DFT results

When an O atom (bonded to 1 In, 1 Ga and 2 Zn; to 2 In and 2 Zn without the defect; 2.44 Å from the defect) at an O vacancy holding two H (charge +2; as one H on metal and a hydroxyl; the missing O was bonded to 2 Ga and 1 Zn; nearest metals Ga at 1.9 Å, Ga at 1.9 Å, Zn at 2.6 Å, In at 3.6 Å and Ga at 3.8 Å) in InGaZnO4 (amorphous, low density, 5.24 g/cm³) is calculated with r2SCAN meta-GGA (remark: such values missed their lab check; a learned potential made the glass), the quadrupole coupling C_Q of ¹⁷O is 2.68 MHz and the field-gradient asymmetry η is 0.28.
We ran PBE0-D3(BJ)//ωB97X-D3(BJ) on the gas-phase dissociative electron attachment e⁻ + Et2O → CH3CH2OCH2CH2⁻ (as loosely held pieces) + H (parent molecule: diethyl ether) (remark: not checked against measurements) and found that its thermochemical threshold energy at 0 K is 3.22 eV.
We ran r2SCAN on r2SCAN+rVV10 geometries on an O atom (bonded to H and O) of intact adsorbed H2O2 on bare NiAl(110) surface (at a coverage of 1.08/nm²) (remark: at best metastable, as a reacted form is lower) and found that its Bader charge of O (ground state) is -0.58 e, its Bader charge of O (with the core hole, counting its charge) is -0.54 e and its adsorbate's gain of Bader electrons with the core hole (which overstates the charge transfer) is 0.96.
When Ti substituting for Si at the asymmetric 82° grain boundary (-1 3 -2)/(-1 0 1) in C54 TiSi2 (lowest arrangement found, 2.48 antisite atoms per nm², with a the shortest axis and c the longest) is calculated with PBEsol + Landauer transport (remark: the same calculation in r2SCAN missed its lab check on pure metals' clean boundaries; includes any change in the boundary's own structure), the specific resistance added to the clean boundary's is -0.070 fΩ m².
We ran r2SCAN meta-GGA on vacancy-mediated migration of Co in cubic HfN (hafnium nitride) (Fm-3m, #225) (substitutional on the N site, paired with V_N) (remark: this method missed its lab check) and found that its activation energy of diffusion at a fixed vacancy concentration is 2.96 eV.
We ran rev-vdW-DF2 on splitting of Si(CH3)3(OH)* into co-products Si(CH3)3* and OH* on the (0001) face of ruthenium and found that its Si-O distance in the transition state (breaking bond) is 1.94 Å, its magnitude of the transition state's imaginary frequency (rigid slab) is 117 cm-1, its net Bader charge on the adsorbate in the transition state is -0.17 e and its zero-point correction to the forward barrier is -0.04 eV.
When the reaction PF* → F* + P* on Mo/N-terminated β-Mo2N(001) is calculated with RPBE//rev-vdW-DF2 (remark: not checked against measurements), the reaction energy (each species adsorbed separately) is -1.14 eV.
When the reaction Ti(N(CH3)2)2(Cp)* → Ti(N(CH3)2)(Cp)* + N(CH3)2* on Al-terminated γ-TiAl(110) is calculated with harmonic transition-state theory on rev-vdW-DF2 (remark: this method missed its lab check on barriers; the program warned about an electronic state), the log10 of the forward rate constant in s⁻¹ (200 °C) is 7.3, the log10 of the forward rate constant in s⁻¹ (300 °C) is 8.3, the log10 of the forward rate constant in s⁻¹ (400 °C) is 9.0 and the log10 of the backward rate constant in s⁻¹ (300 °C, per site at unit coverages) is 4.6.
When the 4H polytype of SiC (P6₃mc) with germanium substituted for 2.08% of its silicon atoms (1.0×10²¹ dopants per cm³) (periodically repeated neutral dopants, h site coordinated by 4 C, r2SCAN lattice constants of the pristine host, site symmetry 3m, no SOC) is calculated with HSE06 on r2SCAN geometries (remark: not checked against measurements), the computed band gap of the undoped host is 3.136 eV.
We ran optB88-vdW//rev-vdW-DF2 on CH3Cl adsorbed on Ti5Si3(0001) exposing both Si and Ti atoms (remark: the same calculation in rev-vdW-DF2 missed its lab check on binding energies; the program warned about an electronic state; some starts fell apart, so it may be short-lived) and found that its harmonic free energy of adsorption at 10 Pa (200 °C) is 0.32 eV, its harmonic free energy of adsorption at 10 Pa (300 °C) is 0.54 eV and its harmonic free energy of adsorption at 10 Pa (400 °C) is 0.75 eV.
When the migration of a substitutional Mn impurity atom into a neighboring V_Rh in cubic Rh (rhodium) (Fm-3m, #225) (migration path of 2.69 Å, initial-to-final site vector (0, 0.5, 0.5) in crystal coordinates) is calculated with RPBE (remark: not checked against measurements), the energy barrier is 0.94 eV.
When V_O in amorphous In-Zn-O (In:Zn = 1:2 at. ratio) (avg. over sites) is calculated with DD-PBE0 (remark: a learned potential made the glass; not checked against measurements; only 12 of 28 sites gave a value; in r2SCAN it would probably ionise first at most sites; a larger cell would probably lower r2SCAN's barrier at most sites), the lowest single-hop barrier (charge 0, the vacancy moves) is 1.73 eV.
When aqueous-phase [La(C2H4O7P2)(H2O)5]− (distorted dodecahedral, singlet, ligand bound by 3 phosphoryl O, protonated at alcohol O; ligand, in any protonation state: 1-hydroxyethane-1,1-diphosphonate) is calculated with ωB97M-V/SMD//B3LYP-D4 with no outer waters, the lowest Wiberg bond order from La to the ligand's phosphoryl O is 0.28, the highest Wiberg bond order from La to the ligand's phosphoryl O is 0.38, the lowest Wiberg bond order from La to water is 0.22 and the highest Wiberg bond order from La to water is 0.26.
When the etch step (*Si)2Si(OH)2 + H2O(g) + NH3(g) → (*Si)Si(OH)3 + *SiH + NH3(g) (H2O breaking the Si-Si back bond, with NH3 as the proton's relay; once the site has reacted with 1 H2O) on Si(111) with one H bonded to every outermost Si atom (A = 1.15 nm² per surface cell) is calculated with r2SCAN+rVV10 (remark: this method missed its lab check on barriers; a higher saddle may lie on the way), the activation barrier (from the adsorbed state) is 1.02 eV, the transition-state energy (relative to the separated reactants) is 0.04 eV and the reverse barrier (from the adsorbed products) is 1.41 eV.
When an extra Cu atom in amorphous W2N (relaxed from the largest voids, mean over sites) is calculated with r2SCAN meta-GGA (remark: not checked against measurements; a learned potential made the glass; the glass settled further at some sites), the solution energy (against bulk Cu) is 0.87 eV.
We ran r2SCAN meta-GGA on an O atom (bonded to 3 In; 2.52 Å from the defect) at an O vacancy holding one H (charge -1; as H on metal; the missing O was bonded to 4 In; nearest metals In at 1.8 Å, In at 2.0 Å, In at 2.6 Å, In at 2.8 Å and In at 3.4 Å) in amorphous InGaZnO_x (In/Ga/Zn molar ratio 4/1/1) (remark: such values missed their lab check; a learned potential made the glass; it may ionize in a larger cell; metals trap two of the electrons, and in HSE06 such forms are almost never as stable as charge +1) and found that its quadrupole coupling C_Q of ¹⁷O is 4.75 MHz and its field-gradient asymmetry η is 0.37.
We ran B3LYP-D4/C-PCM on the intermediate in the aqueous cleavage of the Ta-N bond of TaO(OH)2-NHTaO(OH)2 (a cluster model of the oxidised surface of a nitride of Ta) by HF2⁻ (3 further explicit waters, etchant at 1 mol/L, a path on which the metal first binds the new group; at this point: with the bond whole and a new group other than water on the metal) and found that its Ta-N distance (bond to the leaving group) is 2.251 Å, its Ta-F distance (new bond) is 1.983 Å and its angle between the new bond and the bond to the leaving group is 82 degrees.
We ran HISS on a Hg_{Hf} center in baddeleyite-type hafnium oxide (total spin moment of 1 μB in the -1 charge state and 0 μB in the -2 charge state) (remark: this method missed its lab check) and found that its transition level above valence band (-1/-2) is 1.84 eV and its transition level below conduction band (-1/-2) is 4.74 eV.
When the reaction AlH(N(CH3)2)2* → AlH(N(CH3)2)* + N(CH3)2* on Al/Rh-terminated RhAl(110) is calculated with optB88-vdW//rev-vdW-DF2 (remark: this method puts whole depositions too far uphill), the reaction energy (each species adsorbed separately) is 0.70 eV.
When the Ti + Mo system (two neutral atoms in free space) (lowest electronic state found, positive when Mo carries the partial positive charge) is calculated with scalar-relativistic r2SCAN, the dipole moment (0.6 Å apart) is -5.01 D, the dipole moment (0.7 Å apart) is -3.29 D, the dipole moment (0.8 Å apart) is -1.57 D, the dipole moment (0.9 Å apart) is 0.45 D, the dipole moment (1 Å apart) is 1.03 D and the dipole moment (1.1 Å apart) is 0.72 D.
We ran r2SCAN on HSE06 geometries on a vacancy of Zr in monoclinic ZrO2 (P21/c) (charge -1, spin 1/2, about C1 symmetry) (remark: the state is in doubt) and found that its net spin on all the O atoms is 1.00 electrons and its net spin on all the Zr atoms is 0.00 electrons.
We ran PBE0-D3(BJ)//ωB97X-D3(BJ) on gaseous Rh(thd) (name: (2,2,6,6-tetramethyl-3,5-heptanedionato)rhodium) (remark: not checked against measurements; a ground state's spin is unsure) and found that its vertical ionization energy is 6.74 eV, its adiabatic ionization energy is 6.62 eV, its vertical electron affinity is 0.56 eV, its adiabatic electron affinity is 0.70 eV and its anion vertical detachment energy is 0.81 eV.
We ran transition-state theory on optB88-vdW//r2SCAN+rVV10 on the reaction Hf(NEtMe)4 → Hf(NEtMe)3* + NEtMe* (Hf(NEtMe)4 = tetrakis(ethylmethylamido)hafnium) at a full inhibitor layer of ethanol (bound by EtOH → C2H5O* + ½ H2; 6.7 per nm²), less one molecule per cell, on clean (110) surface of tungsten (at a gas pressure of 10 Pa, in a 1.48 nm² simulation cell) (remark: not checked against measurements; a higher saddle may lie on the way; from a constrained structure, not a true saddle; the reference layer relaxed to a lower form; with estimated vibrations) and found that its log10 of the rate constant of the reaction from the adsorbed state in s⁻¹ (250 °C) is -26.2.
When the gas-phase silylation reaction MoOCl3 + Si2H6 → MoO(SiH3)Cl2 + SiH3Cl is calculated with CCSD(T)//ωB97X-D3(BJ) (remark: not checked against measurements), the reaction enthalpy at 298 K is -34.1 kJ/mol.